Calculated properties

* vacant O site in amorphous InGaZnO$_{4}$ (270 K/ps quench), 168-atom sample no. 7, Fermi level at the conduction band minimum, against ½O2: HSE06 hybrid DFT (remark: a learned potential made the glass; not checked against measurements; corrected for the glass's own relaxation) defect formation energy at the lowest-energy site, q = +2 1.95 eV